* LiFePb₂O₆, thin (010)-oriented layer, about 8 Å thick (on the ordered crystal's own axes), with Zr for the outermost Pb: HSE06 (remark: doubtful: the run may have ended in a false, metastable or unconverged electronic or spin state) calculated E_gap 0.00 eV
* (101̄0) Ni₆Zn₂Ge surface [P6̄2m], 11.7 Å film: HSE06 calculated E_gap 0.00 eV
* CoTi2S4 [C2/m], (001) surface, 10.2 Å film: HISS calculated E_gap 0.00 eV
* (001) Ni₅GeAs₂ surface [Immm], 5.6 Å film: HISS calculated E_gap 0.00 eV